Within DFT-PBEsol, a neutral Se-on-S antisite (site 3 of 5) in a sheet of TiSn3S7Se (36-atom cell) is found to have a VBM depth below vacuum of 6.39 eV.
trigonal ordered W0.5Mo0.5Al5 [P312] was studied in DFT-PBE, where its N(E) within ~0.4 eV of EF equals 0.190 states/eV per atom.